Computed values

| formula | space group | system | theory | remark | result | observed |
|---|---|---|---|---|---|---|
| LaPd2Al3 | P6/mmm | In substituting for Al, 16.7% In | DFT-LDA | - | density of states within about 0.4 eV of the Fermi energy 0.482 states/eV per atom | - |
| CrS2 | R3m | sheet, 4 layers | rVV10 | - | CBM effective mass 0.91 m_e | - |
| ZrCoGe | Pnma, No. 62 | (010) slab, 5.8 Å thin film | DFT (PBEsol) | - | E_surf 2.29 J m⁻² | - |
| Se2S | P21 | As substituting for Se (site 2 of 2), 1 in 24 | rVV10 | - | substitution energy E_sub 0.50 eV | - |
| Sn2PbGe2STe4 | P1 | - | r2SCAN meta-GGA | - | mean nearest-neighbour (NN) separation for lead 2.949 Å | - |
| Sn2Ge3Se2Te3 | R3m, No. 160 | neutral missing Ge atom (v_Ge) (site 3 of 3), 40-atom simulation cell, with respect to the elemental phases | DFT-LDA | doubtful: it includes the strain energy of another functional's geometry | formation enthalpy 0.52 eV | - |
| Ba2La4As3N2 | I4/mmm | (101) surface, 14.3 Å film | HISS | doubtful: it includes the strain energy of another functional's geometry | E_surf 0.69 J m⁻² | - |
| Cs2PbCl2Br2 | I4/mmm | - | DFT (PBEsol) | - | lowest optical phonon frequency at Γ (imaginary shown as negative) 20.29 1/cm | - |
| Hf3Zr3Ti2N8 | Cm, No. 8 | neutral missing N atom (v_N) (next to 4 Hf, 1 Ti and 1 Zr), 48-atom simulation cell, with respect to the elemental phases | rev-vdW-DF2 | doubtful: it includes the strain energy of another functional's geometry | formation enthalpy 3.93 eV | - |
| PtAgCu2 | R-3m, No. 166 | (11-20) slab, 6.8 Å thin film | PET-OMat-S (machine-learned potential) | - | E_surf 1.44 J m⁻² | - |
| B1 ScS | - | Te substituting for S (Te_S), 1 out of 16 | DFT-LDA | - | density of states within about 0.4 eV of the Fermi energy 0.567 states/eV per atom | - |
| stannite Cu2ZnGeS4 | I-42m, No. 121 | Pb substituting for Ge (Pb_Ge), 1 out of 4 | DD-PBE0 | - | calculated largest gap near EF 0.614 eV; calculated energy separation between the highest filled and lowest empty states 0.614 eV | undoped Cu2ZnGeS4 (stannite, I-42m): band gap 2.25 eV (300 K, direct) |
| Ba3ZrRu2O9 | P6_3/mmc, No. 194 | S substituting for O (S_O) (next to 2 Ru), 1 out of 18 | DFT (PBEsol) | - | density of states within about 0.4 eV of the Fermi energy 0.456 states/eV per atom | - |
| CsLiTeBr4Cl2 | C2 | - | AM05 | - | volume 37.9 Å^3/atom | - |
| Fe4ZnGaC2 | P-6m2 | neutral Zn vacancy, 32-atom cell, from the pure elements | DFT (PBEsol) | - | formation enthalpy 1.81 eV | - |
| LaRh6In5 | Cmmm, No. 65 | - | r2SCAN meta-GGA | - | formation energy from the elements -0.55 eV per atom | - |
| AlAs | P4_2/mnm, No. 136 | - | r2SCAN meta-GGA | - | calculated largest gap near EF 1.783 eV; calculated energy separation between the highest filled and lowest empty states 1.783 eV | AlAs (F-43m): band gap 2.17 eV (298 K) |
| CaSc2Zr3N6 | P-1, No. 2 | Bi substituting for Zr (Bi_Zr) (site 2 of 2), 1 out of 9 | r²SCAN+D3(BJ)-ATM | - | density of states within about 0.4 eV of the Fermi energy 0.187 states/eV per atom | - |
| GdAgSi | P-62m, No. 189 | - | DFT (PBEsol) | - | net magnetization 2.35 μB/atom | - |
| La2Pt3NiSi4 | C222, No. 21 | - | rev-vdW-DF2 | - | density of states within about 0.4 eV of the Fermi energy 0.532 states/eV per atom | - |
| NaScAs2O7 | C2, No. 5 | - | r2SCAN meta-GGA | - | volume 13.1 Å^3/atom | - |
| NiCuF6 | R-3, No. 148 | (11-20) slab, 12.2 Å thin film | r2SCAN meta-GGA | doubtful: the run may have ended in a false, metastable or unconverged electronic or spin state | IP 9.25 eV | - |
| PtNi2Al3 | Pmmm, No. 47 | Si substituting for Al (Si_Al) (next to 6 Al, 6 Ni and 2 Pt), 1 out of 12 | r2SCAN meta-GGA | - | lattice constant a 2.944 Å; cell length b 5.815 Å; unit cell dimension c 8.828 Å; average nearest-neighbor distance at the 14-coordinate dopant site 2.660 Å; change in cell volume per atom -0.487 % | - |
| RuPS | P2_1/c, No. 14 | - | DFT (PBEsol) | - | volume 14.7 Å^3/atom | - |